Calculated properties

compound; space group; case; theory; remark; result
alpha-arsenic tritelluride; C2/m; Ag interstitial; r2SCAN+rVV10 with HSE06 band edges + a hydrogenic model with r2SCAN's band mass; "a lower state may be missing; spin-orbit coupling matters here, and is left out; less sure for a partly filled d or f shell; this method missed its lab check"; "(0/+1) thermodynamic transition level above the valence band edge 0.76 eV; (0/+1) thermodynamic transition level below the conduction band edge 0.00 eV"
α-Al2O3; R-3c; Ru on Al's site, charge +1, spin 1, about C1 symmetry, nucleus: Al with 6 O at 1.83 to 2.02 Å, 2.85 Å from the atom with the most spin; hybrid DFT (HSE06); the isotropic part lacks core polarization; "isotropic component of the aluminum-27 hyperfine interaction 7.17 MHz; ²⁷Al anisotropic hyperfine constant b (A∥ = a + 2b) 0.97 MHz"
amorphous SiO₂ surface with OH at an areal density of 4.1 nm⁻²; -; "C atom (in C2H6NSi; bonded to 3 H and N) of the adsorbed product of the step O-SiH(NMe2)2* → O-SiH(NMeCH2)* + HNMe2 (earlier: SiH(NMe2)3 binds at O-H and loses NMe2 as HNMe2), areal coverage of 0.69 per square nanometer"; PBEsol ΔSCF on r2SCAN+rVV10 geometries; "not checked against measurements; one small patch, and a learned potential made the glass; the surface is metastable, as it has a lower form; the product may have lower forms"; shift in carbon 1s binding energy from that of carbon bonded to 3 H and N in tris(dimethylamino)silane vapour 0.22 eV
amorphous HfO2 with 6.7 OH per nm²; -; reaction O-H* + TaCl5 → O-TaCl4* + HCl (first ligand exchange), 1.19 nm² cell; ωB97M-V//r2SCAN+rVV10; "not checked against measurements; one patch of a glass that a learned potential made; other bonds change too"; E_ads of the unreacted molecule (negative = bound) -2.44 eV
orthorhombic antimony triselenide; Pnma; Si interstitial; DD-RSH-CAM; -; "Si–Se nearest-neighbour bond length for charge +4 2.23 angstrom; Si–Se nearest-neighbour bond length for charge +2 2.26 angstrom; Si–Se nearest-neighbour bond length for charge 0 2.31 angstrom"
amorphous oxide with a metal composition of In:Ga:Zn = 1:1:4; -; "O atom (bonded to 1 Ga and 3 Zn; to 1 Ga and 2 Zn without the defect; 2.63 Å from the defect) at interstitial H (charge -1; as H on metal; nearest metals Zn at 1.6 Å, Zn at 1.7 Å, Ga at 3.0 Å, Ga at 3.1 Å and Zn at 3.6 Å)"; LAK on r2SCAN geometries; "such values missed their lab check; a learned potential made the glass; usually not the lowest form at this charge"; C_Q (e²qQ/h) of ¹⁷O -2.46 MHz
initially bare InP(110), after adsorbing 10.9 H per nm²; -; reaction 1/2 H2(g) → H(surface), 1.47 nm² cell; r2SCAN+rVV10; "this method missed its lab check on metals; a rebuilt layer, which a real surface needn't reach"; "average reaction energy from zero to this coverage -0.09 eV; mean differential reaction energy over the coverage step from 8.2 per nm² to this coverage 0.33 eV"
one Pt adatom on free-standing monolayer 1H-MoS₂ with two S vacancies, one per face at the closest possible separation, under 2% biaxial tensile strain; -; -; RPBE on r2SCAN+rVV10 geometries; "the same calculation in r2SCAN+rVV10 missed its lab check; the top is a crossing of two electronic states"; "penetration transition-state energy vs. free atom -2.73 eV; energy relative to an adatom on the pristine sheet at the transition state for passing through -0.45 eV"
cubic Y2O3; Ia-3; Hf on Y's site, on the Y site with 6 O neighbours at a mean 2.28 Å, net spin 1 μB at charge 0 and 0 μB at charge -1, in a metastable form at charge -1; DD-r2SCAN; "a lower electronic state was found; such values missed their lab check"; Franck-Condon photoionization energy for electron release from charge -1 1.32 eV
3C-silicon carbide; -; substitutional Co on the Si site, spin state with total moment 4 μB for defect charge -1 and 3 μB for defect charge -2; HISS + one-dimensional multiphonon theory with HSE06 coupling; "the spin is unsure; other routes probably dominate; such values missed their lab check badly, and real capture can be far faster"; direct non-radiative multiphonon capture cross-section for electrons at 300 K, defect initially in charge state -1 1.1e-23 cm²
cleavage of SiH₃N(CH₃)₂* into SiH₂N(CH₃)₂* and H* on NiSi(111) with Ni/Si termination and 1.9 preadsorbed Cp per nm²; -; in-plane cell area 1.54 nm²; optB88-vdW//rev-vdW-DF2; "the same calculation in rev-vdW-DF2 missed its lab check on clean surfaces' barriers; the saddle has no imaginary mode on a rigid slab; the saddle is mainly another motion than the bond's breaking; the clean surface's cell may differ in width; the clean surface's value is doubtful"; transition-state energy relative to that on the clean surface, both referenced to the gas phase 0.35 eV
amorphous-phase LaAlO₃; -; reaction Al-O + HF → Al-F + H-O of one molecule with one Al-O bond, at a 1.79 Å scissile bond chosen as representative, where the attacked aluminum has 4 O ligands and the leaving oxygen binds 2 Al and 1 La at 93° and 126° to the bond; r2SCAN+rVV10; "a learned potential made the glass; other bonds change too; the molecule falls apart with no barrier; the attacked bond doesn't fully break; includes a lasting rearrangement of the glass"; change in zero-point energy on reaction (from the free molecule and the empty glass) 0.09 eV